* α-alumina (R-3c), Ge substitutional on Al neighboring a Ge substitutional on Al: PBE0 transition level (2+/0) above E_v 5.44 eV, transition level (0/2−) above E_v 6.44 eV
* monoclinic hafnium oxide (P2_1/c), Sn substitutional on Hf neighboring Li in an interstitial position: HSE06 (remark: shallow levels aren't counted) highest stable charge state q_max 1 e, lowest stable charge state -1 e
* tetragonal CaTiO3 (I4/mcm), (100) surface, ending in O over CaTiO: r²SCAN shift of the outer O atoms toward the vacuum, relative to the slab midplane -0.10 Å
* Hf3Co8Cu (R3m), Cu and Hf on each other's sites, charge: 0: r²SCAN swap energy ΔE_swap for two nearby atoms -0.77 eV
* BaCu2S2 (001) (I4/mmm), outermost layer half a layer of Ba, subsurface S: r²SCAN (remark: The ionisation energy lies outside the usual range, so it may be wrong) unoccupied surface-state depth (E_c − E_ss) 0.37 eV, azimuthally averaged tensile surface stress -0.4 N/m
* ordered W0.5Mo0.5S2 (P-6m2), S-on-W antisite defect, growth conditions most conducive to defect formation: r²SCAN+rVV10 with HSE06 band edges E_form (E_F at midgap) 3.42 eV
* AgAlTe0.208S1.792 (I-42d), random alloy: r²SCAN+rVV10 enthalpy of formation -0.83 eV per atom
* Ba2GaSn3 (Cm), (100) surface, ending in half a plane of Ba over Ba and Ga and, on the other side, ending in half a plane of Ba over Sn: r²SCAN averaged surface energy E_surf 0.72 J/m2, isotropic part of the mean tensile surface stress 0.2 N/m
* Bi2Cu5B4O14 (P-1), (111) surface, ending in O over Bi, from the bulk band edges: HSE06 ionization potential (IP) 6.48 eV
* pyrope (Mg3Al2Si3O12), Sc substitutional on Mg: r²SCAN with HSE06 band edges luminescence band width at 300 K for capture of a hole by the defect with charge 0 0.75 eV
* NbS (P-6m2), dilute Cu solute: r²SCAN (remark: it replaces S; with a chemical potential of -2.21 eV for the replaced atom) heat of solution with respect to the pure elemental solute -0.42 eV
* SmAsS (001) (Pnma), outermost layer As, subsurface SmS: r²SCAN azimuthally averaged tensile surface stress 0.3 N/m
* Co3Fe(PO4)4 (010) (Pm), outermost layer 2 O, subsurface CoFeP2O4, from the bulk band edges: r²SCAN+U ionization potential (IP) 8.85 eV
* Zn2V0.5P1.5O7 (C2/m), random alloy: r²SCAN (remark: The cell didn't keep the structure that is given, since its atoms lie 0.31 Å (rms) from their sites, so its values are those of a distorted form) alloy formation energy relative to the end members -7.3 meV atom⁻¹, interaction parameter Ω -0.215 eV per shared site, D_calc 4.17 g cm⁻³, (V − V_Vegard)/V_Vegard 2.8 %
* YScO3 (yttrium scandate) (P6_3cm), (11-20) facet, outermost layer Sc3O6, subsurface Y6O6, from the bulk band edges: r²SCAN ionization potential (IP) 5.84 eV
* tetradymite-type Bi2Te2Se (R-3m), interstitial H, in the growth that favours it most: r²SCAN+rVV10 with HSE06 band edges E_form (E_F at midgap) 1.45 eV
* LaPt2Si2 (101) (P4/nmm), outermost layer half a layer of La, subsurface PtSi: r²SCAN surface energy γ 1.40 J/m2
* stannite copper zinc germanium sulfide (I-42m), Zn-on-Ge antisite defect: r²SCAN with HSE06 band edges (remark: further charges may be stable) double acceptor level (−/2−) above E_v 1.06 eV, double acceptor level (−/2−) below E_c 0.58 eV
* BaSrHfSnO6 (100) (F-43m), outermost layer BaSrO2, subsurface HfSnO4, from the bulk band edges: r²SCAN electron affinity -0.47 eV
* ScGa7N8 (Cm), Ga vacancy, site 4b at 0.34 0.25 0.17: r²SCAN with HSE06 band edges (remark: further charges may be stable) ZPL position for electron capture by a center of charge 0 1.77 eV, d_FC (electron capture, initial charge state 0) 0.42 eV, average phonon energy for electron capture in charge state 0 54 meV, lower bound on the Huang–Rhys factor S for electron capture in charge state 0 7.8, classical barrier for electron capture by multiphonon emission at a center of charge 0 1.07 eV, PL band maximum ħω_max for radiative capture of a CBM electron in charge state 0 1.35 eV
* Ca2PO3N (Pnma), neutral Ca vacancy, 4c site (0.16, 0.25, 0.58), under Ca-rich conditions: r²SCAN formation energy without structural relaxation 8.70 eV, change in total magnetization 2 μB
* CaMoO3 (010) (Pnma), outermost layer O, subsurface Mo: r²SCAN electron work function 3.37 eV
* Sr2BN2Cl (101) (Pnma), outermost layer Sr, subsurface N, Cl and B: r²SCAN shift of the outer Sr atoms toward the vacuum, relative to the slab midplane -0.54 Å
* Pd3Sn4 (001) (C2/m), outermost layer PdSn, subsurface Sn: r²SCAN surface energy γ 0.87 J/m2